We ran HSE06 on nitrogen at a substitutional site next to aluminum at a substitutional site (N$_\text{C}$–Al$_\text{C}$) in cubic diamond (carbon) (charge +1, spin 1/2, about Cs symmetry, nucleus: C with 3 C at 1.49 to 1.51 Å and 1 Al at 1.79 Å, with the most spin, mean of 2 alike) (remark: probably depends on the cell's size) and found that its isotropic ¹³C hyperfine coupling constant is 21.7 MHz, its anisotropic ¹³C HFC A$_{aniso}$ (A∥ = A$_{iso}$ + 2A_aniso) is 21.1 MHz, its Voronoi atomic spin population ρ is 0.165 electrons, its s-orbital spin population in the atom's PAW sphere is 0.006 electrons and its net p-electron spin within the atom's projector augmented-wave sphere is 0.113 electrons.
We ran HSE06 on a silver-on-silicon substitution (Ag$_\text{Si}$) in zincblende carborundum (3C polytype, charge -1, spin 1, about C3v symmetry, nucleus: C with 4 Si at 1.87 to 1.90 Å, 2.92 Å from the atom with the most spin, mean of 6 alike) and found that its isotropic ¹³C hyperfine coupling constant is 8.19 MHz, its anisotropic ¹³C HFC A$_{aniso}$ (A∥ = A$_{iso}$ + 2A_aniso) is 1.88 MHz, its Voronoi atomic spin population ρ is 0.034 electrons, its s-orbital spin population in the atom's PAW sphere is 0.003 electrons and its net p-electron spin within the atom's projector augmented-wave sphere is 0.019 electrons.